{"formula": "amorphous HfO₂ surface with OH at an areal density of 6.7 nm⁻²", "case": "surface O atom (bonded to 2 Hf; accepting an H bond from N; 1.4 Å below the adsorbate-free surface's top heavy atom) beside reacted Zr(NMe2)4 (turned into C8H25N4Zr (with H from the slab, on Hf and O)), coverage 0.84 × 10¹⁴ cm⁻²", "xc": "r2SCAN+rVV10", "remark": "one small patch, and a learned potential made the glass; other products may be lower", "smallest bonded O–Hf distance [Å]": 2.00, "largest bonded O–Hf distance [Å]": 2.02, "accepted H-bond length (H···acceptor, N donor) [Å]": 1.72}
{"formula": "2H-WSe2", "sg": "P63/mmc", "case": "interstitial P, in the growth that favours it most, with chemical potentials relative to the elements of 0 eV for P", "xc": "r2SCAN+rVV10 with HSE06 band edges", "remark": "a lower state may be missing; not checked against measurements", "ΔEf(q = +1) with the Fermi energy at the VBM [eV]": 3.03, "ΔEf(q = 0) with the Fermi energy at the VBM [eV]": 3.10, "ΔEf(q = -1) with the Fermi energy at the VBM [eV]": 3.32, "defect formation enthalpy with the Fermi energy at midgap [eV]": 2.57}
{"formula": "amorphous In-Ga-Zn-O (In:Ga:Zn = 4:2:3)", "case": "In atom (bonded to 5 O; to 6 O without the defect; 2.49 Å from the defect) at an O vacancy holding two H (charge 0; as two H on metals; the missing O was bonded to 3 In and 1 Zn; nearest metals Zn at 2.1 Å, In at 2.2 Å, In at 2.3 Å, In at 2.5 Å and Zn at 3.1 Å)", "xc": "HSE06 on r2SCAN geometries", "remark": "such values missed their lab check, which had only other elements; a learned potential made the glass", "¹¹⁵In C_Q [MHz]": 367}
{"formula": "hydrogen interstitial defect in amorphous In-Ga-Zn oxide of metal composition In:Ga:Zn = 2:1:1", "case": "charge +1, hydroxyl O bonded to Zn at 2.01 Å and In at 2.22 and 2.37 Å, next O at 2.44 Å from H", "xc": "r2SCAN", "remark": "a learned potential made the glass; this method's wavenumbers just missed their lab check", "O-H stretching mode frequency (harmonic) [cm-1]": 3711, "O-H bond length [Å]": 0.967, "Bader charge on H [e]": 0.56}
{"formula": "the gas-phase dissociative electron attachment e⁻ + GaH2Br → GaHBr + H⁻", "xc": "r2SCAN-D4//ωB97X-D3(BJ)", "remark": "not checked against measurements", "thermodynamic threshold energy at 0 K [eV]": 2.49}
{"formula": "pristine W(110)", "case": "surface W atom (bonded to 10 W, and to C and Mo of the adsorbate; level with the adsorbate-free surface's top heavy atom; one of 2 alike) beside the adsorbed product of the step Mo(CO)6 → Mo(CO)5* + CO*, coverage 0.88 × 10¹⁴ cm⁻²", "xc": "r2SCAN ΔSCF on r2SCAN+rVV10 geometries", "remark": "its lab check passed, but had no case like this; the product may have lower forms", "BE(W 4f7/2) relative to the Fermi edge with single-line experimental calibration [eV]": 31.34, "W 4f7/2 relative binding energy (substrate line set to zero) [eV]": -0.05, "initial-state part of BE(W 4f7/2) − BE(substrate W 4f7/2) [eV]": 0.06, "final-state component of the W 4f7/2 CLS (referenced to the substrate line) [eV]": -0.11}
{"formula": "gaseous dimanganese decacarbonyl (Mn2(CO)10)", "case": "C atom (bonded to O and Mn; one of 10 alike), in the isolated-molecule limit", "xc": "r2SCAN ΔSCF on r2SCAN+rVV10 geometries", "remark": "its lab check passed, but lacked some of these elements", "C 1s ionization potential (IP, relative to vacuum, aligned to one experimental line) [eV]": 293.58, "C 1s BE shift from C with 4 bonded H neighbors in CH₄ vapor [eV]": 2.74, "initial-state part of BE(C 1s) − BE(1s of C bonded to 4 H in CH₄ gas) [eV]": 4.46, "screening term in ΔEB(C 1s) relative to C bound to 4 H in CH₄(g) [eV]": -1.72}
{"formula": "SiH₃CH₂CHCH₂ adsorbed on the Co/Si termination of CoSi(100)", "xc": "r2SCAN+rVV10//rev-vdW-DF2", "remark": "the same calculation in rev-vdW-DF2 missed its lab check on binding energies; some starts fell apart, so it may be short-lived; the slab's lower magnetic state isn't used", "harmonic free energy of adsorption at 10 Pa and 200 °C [eV]": -1.10, "harmonic free energy of adsorption at 10 Pa and 300 °C [eV]": -0.80, "harmonic free energy of adsorption at 10 Pa and 400 °C [eV]": -0.51}
{"formula": "TiN(001)/a-HfO₂/TiN(001) MIM structure with 5.2 added oxygen atoms per nm²", "case": "Hf atom (bonded to 6 O at 1.99 to 2.24 Å and 1 Cl at 2.90 Å; bonded to the added Cl; 3.0 Å into the amorphous HfO2 from the electrode's outer plane) at Cl on N's site (in the electrode's outer plane) in a stack", "xc": "PBEsol ΔSCF on r2SCAN geometries", "remark": "atoms' shifts narrowly missed their lab check; one small model of the interface; the stack has a lower, rebuilt form; includes a wider rearrangement of the stack; atoms move off their sites; the oxide's binding energies are probably too high", "offset of the solid's Fermi-referenced Hf 4f binding energy from the vacuum-referenced Hf 4f ionization energy of gaseous HfF₄ [eV]": -8.49}
{"formula": "O2 adsorbed on bare CoSi2(111), ending in a Si-Co-Si trilayer", "case": "coverage 0.91 per nm², intact", "xc": "RPBE", "remark": "not checked against measurements; at best metastable, as a reacted form is lower in r2SCAN+rVV10; a bond of the surface opens", "adsorption energy (negative if bound) [eV]": -1.67}
{"formula": "the aqueous equilibrium [CrCl5(H2O)]²⁻ + Cl⁻ ⇌ [CrCl6]³⁻ + H2O", "xc": "ωB97M-V/SMD//B3LYP-D4 with no outer waters", "remark": "this method missed its lab check; the method's mean absolute error on like measurements is 8.1 log units", "base-10 logarithm of the binding constant K at 25 °C": -4.3, "standard molar Gibbs energy of reaction at 25 °C [kJ mol⁻¹]": 24.3}
{"formula": "cleavage of adsorbed OH into coadsorbed H and O on an Rh(111) surface with a preexisting O coverage of 9.9 nm⁻²", "case": "1.01 nm² surface supercell", "xc": "optB88-vdW//rev-vdW-DF2", "remark": "the same calculation in rev-vdW-DF2 missed its lab check on clean surfaces' barriers; the layer rearranges into a higher form than its reference, and a lower one may exist; the search may have missed a lower arrangement of the layer; the products may have a lower form, or attract", "reverse barrier referenced to the products adsorbed separately [eV]": 0.63}
{"formula": "gas-phase dissociative electron attachment e⁻ + GeMe3(SiCl3) → GeMe2(SiCl3) + CH3⁻", "xc": "ωB97M-V//ωB97X-D3(BJ)", "remark": "not checked against measurements", "thermodynamic threshold energy at 0 K [eV]": 3.29}
{"formula": "gas-phase dissociation GeCl(NMe2)2 → GeCl(NMe2) + NMe2", "xc": "r2SCAN-D4//ωB97X-D3(BJ)", "remark": "not checked against measurements", "dissociation energy at 0 K [eV]": 0.90}
{"formula": "Si(111) with a full monolayer of Cl, one bound to each top Si atom", "case": "surface Si atom (bonded to 4 Si; 2.8 Å below the surface's top heavy atom; one of 9 alike)", "xc": "r2SCAN+rVV10", "d_min(Si–Si) [Å]": 2.35, "longest Si–Si bond length [Å]": 2.36}
{"formula": "Sr-doped tetragonal (P42/nmc) ZrO₂ with Sr on 3.12% of cation sites and compensating vacancies on 1.56% of O sites", "case": "film constrained in plane to the (111) net of the polar phase, biaxially strained by -3%, own lowest-energy orientation, alloy modeled by one Zr₃₁SrO₆₃ SQS", "xc": "HSE06 on r2SCAN+rVV10 geometries", "remark": "not checked against measurements; the tetragonal cell is distorted, and is tetragonal only on average", "HOMO offset relative to the polar Pca2_1 film, with levels aligned at the anions [eV]": -0.16, "E_CBM − E_CBM(polar Pca21 film), aligned at the anions [eV]": 0.28}